Within r²SCAN, Y3Fe4B4C3 (I4/mmm) is found to have a log-log slope of magnetic moment versus volume of 1.52 and a bulk modulus of elasticity of 130 GPa. Rh2CrAl (P4/mmm) was studied in r²SCAN, where its 450 nm reflectance equals 49 %, its 550 nm reflectance equals 54 %, its 633 nm reflectance equals 52 % and its 650 nm reflectance equals 52 %. Y3MgIn2 (P4/mmm) was studied in r²SCAN, where its cell volume per atom equals 26.7 Å3/atom. Within r²SCAN, Mn(BH4)2 (I4_1/acd) is found to have a me* of 2.70 mₑ. Within r²SCAN, Ni2MnSi (P4/mmm) is found to have a principal EFG component Vzz at the Ni site of -5.36 ×10²¹ V/m², an EFG asymmetry parameter η at the Ni site of 0.21, an absolute value of the nuclear quadrupole coupling constant of nickel of 21.0 MHz, a position of the highest-frequency peak in the nickel NQR spectrum of 10.6 MHz, a principal EFG component Vzz at the Mn site of -4.30 ×10²¹ V/m² and an EFG asymmetry parameter η at the Mn site of 0.06. BaLaAgTe3 (P21/m) was studied in r2SCAN+rVV10, where its heat of formation equals -1.54 eV per atom. Within r2SCAN+rVV10, Ca4Ag3Bi8 (P-4m2) is found to have a D(EF) of 0.54 per eV per atom. CaRuRhP2 (I-4m2) was studied in r²SCAN, where its CIELAB lightness L* equals 76, its CIELAB red-green coordinate a* equals -6, its b* equals 6 and its CIE 1976 a,b chroma equals 9. Within r2SCAN+rVV10, V3O2Te4 (C2/m) is found to have a single-crystal elastic constant C11 of 24.2 GPa, a single-crystal elastic constant C12 of 13.2 GPa, a single-crystal elastic constant C13 of 11.2 GPa, a single-crystal elastic constant C22 of 141 GPa, a single-crystal elastic constant C23 of 36.7 GPa and a single-crystal elastic constant C33 of 70.9 GPa. Within r²SCAN, Cs2RbCaF6 (Fm-3m) is found to have a Ca–F nearest-neighbor distance of 2.20 Å, a Rb–F nearest-neighbor distance of 2.59 Å and a Cs–F nearest-neighbor distance of 3.40 Å. C15H10BrFO (P-1) was studied in r2SCAN+rVV10, where its mean Bader charge on carbon atoms equals 0.07 e, its mean Bader charge on hydrogen atoms equals 0.09 e, its mean Bader charge on oxygen atoms equals -1.19 e, its mean Bader charge on bromine atoms equals -0.10 e and its mean Bader charge on fluorine atoms equals -0.69 e. LiHgPO4 (P-421m) was studied in r²SCAN, where its Pugh ratio (K/G) equals 2.94, its longitudinal speed of sound equals 4.64 km/s, its transverse elastic wave velocity vt equals 2.25 km/s, its mean acoustic wave velocity equals 2.53 km/s, its Debye temp. equals 326 K and its κ_min equals 0.96 W m⁻¹ K⁻¹.